According to r2SCAN, Ni₅Si [Cmmm, No. 65] has an E_f of -0.3 eV atom⁻¹.
At the the study of adsorption in HSE06 (starting from r²SCAN's structures) level, the (1 1 0) surface plane of tetragonal AgGaS₂ shows a ΔE_ads(CO) at the HSE06 level of -0.19 eV.
At the r2SCAN level, La₅RuTe₄ [I4/m, No. 87] shows a formation energy E_f of the most favorable swap defect between two different elements of -0.13 eV.
According to the study of adsorption in HSE06 (starting from r²SCAN's structures), the (101̄0) surface plane of LaMg₂ZnP₃ [P6₃/mmc, No. 194] has a ΔE_ads(CO) at the HSE06 level of -0.31 eV.
According to r²SCAN, against HSE06's band edges, a Co_Si center in BeZnSi₂As₄ [I4̄, No. 82] has a donor level below the CBM of 1.57 eV, an acceptor level above the VBM of 0.71 eV, a deepest defect transition level, from the nearer of the VBM and CBM of 0.71 eV, a defect PL peak position of 0.87 eV and a defect capture barrier Eb (classical) of 1.09 eV.
At the r2SCAN level, SrCaCu2 [Pmma] shows a bulk modulus K of 33 GPa.
At the r²SCAN+rVV10, against HSE06's band edges level, a Sb_Zn center in ordered Cd₀.₂Zn₀.₈Te₀.₈Se₀.₂ [Imm2, No. 44] shows a donor level below the CBM of 0.76 eV and a deepest defect transition level, from the nearer of the VBM and CBM of 0.76 eV.
At the r²SCAN+rVV10 level, Gd₂Os [I4/mmm, No. 139] shows a maximum local magnetic moment of 7.11 μ_B, a Js of 0.00 T, an absolute spin polarisation at the Fermi level of 0.00 % and a magnetic energy difference ΔE = E_other − EFM (lowest-energy other order) of -17 meV per magnetic atom.